DFT results

With r2SCAN+rVV10, we obtain for HfI4 adsorbed on pristine W(110) (1.13 nm² cell) a shortest distance from the molecule's Hf to the surface's W of 2.75 Å, a shortest distance from the molecule's I to the surface's W of 2.88 Å, a maximum relative elongation of the molecule's Hf–I bonds on adsorption of 20 % and a total Bader charge of the adsorbed molecule of -0.61 e.